Calculated properties

Compound; Space group; Theory; Result
Ca1 Co2 La2; No. 65; DFT (r2SCAN); "shear modulus G 13.7 GPa; elastic modulus (E) 34.6 GPa; Poisson ratio (ν) 0.27; density ρ 4.99 g/cc; B 21.8 GPa; universal anisotropic index 1.4"
Ga2 Ir2 La1 Mg1; No. 164; DFT (r2SCAN); computed band-gap energy 0.0 eV
Ba2 In1 Sc1 Se5; No. 36; r2SCAN+rVV10; "n(Ba 5p) per atom summed over filled states 6.0; VBM-referenced center of mass of the occupied Ba 5p partial DOS -12.22 eV; n(Sc 3d) per atom summed over filled states 1.6; n(In 5s) per atom summed over filled states 1.0; VBM-referenced center of mass of the occupied In 5s partial DOS -6.04 eV; n(In 5p) per atom summed over filled states 1.7"
Ag1 F11 Pd1 Ti2; No. 12; DFT (r2SCAN); "mean atoms-in-molecules (AIM) basin volume for Ag 18.8 Å^3; mean atoms-in-molecules (AIM) basin volume for Pd 14.9 Å^3; mean atoms-in-molecules (AIM) basin volume for Ti 6.5 Å^3; mean atoms-in-molecules (AIM) basin volume for F 14.2 Å^3"
Cs2 Se5 Sn2; No. 15; r2SCAN+rVV10; atomic volume 33 Å³ per atom
K4In3RuO8; R-3m; DFT (r2SCAN); "distance to the convex hull 48 meV atom⁻¹; energy of cohesion 4.13 eV/atom; density ρ 5.38 g/cc"
Co5 F12 Li1; No. 65; hybrid DFT (HSE06); computed band-gap energy 0.5 eV
Ca2 Mg1 O6 Te1; No. 14; r2SCAN shifted to the HSE06 gap; "E_onset (direct absorption, α = 1/μm) 5.57 eV; computed absorption onset relative to the band gap 0.39 eV; E_onset (direct absorption, α = 10/μm) 5.87 eV; absorption coefficient at 589 nm from direct transitions 0.00 per μm; η_max of an ideal 0.5 μm thick solar cell (direct transitions only) 0.0 %"
Ag4 In1 Mg3; No. 123; DFT (r2SCAN); "reflectivity at 450 nm 76 %; reflectivity at 550 nm 69 %; reflectivity at 633 nm 63 %; reflectivity at 650 nm 61 %"
Br2 Cl1 In1 Mn1; No. 11; r2SCAN+U+rVV10; "in-plane electron effective mass 0.87 m0; electron DOS mass mde 1.8 m0; effective density of states in the conduction band at 300 K 6.2e+19 per cm³; energy separation to the next conduction band of the same spin 0.00 eV; hole eff. mass 6.4 m0; hole effective mass parallel to the layers 6.2 m0"
Cs1 H6 Ni1 Rb1; No. 156; r2SCAN+rVV10 shifted to the HSE06 gap; "n∞ 1.81; clamped-ion dielectric permittivity ε(∞) 3.29; refractive index n (λ = 589 nm) 1.87; long-wavelength birefringence 0.037; birefringence at 589 nm 0.045; constringence 19"
Cr4 Ga3 N3 Y2; No. 15; DFT (r2SCAN); "n(Y 4d) per atom summed over filled states 1.9; VBM-referenced center of mass of the occupied Y 4d partial DOS -3.08 eV; n(Cr 3d) per atom summed over filled states 4.7; VBM-referenced center of mass of the occupied Cr 3d partial DOS -2.28 eV; n(Ga 4s) per atom summed over filled states 1.0; VBM-referenced center of mass of the occupied Ga 4s partial DOS -7.07 eV"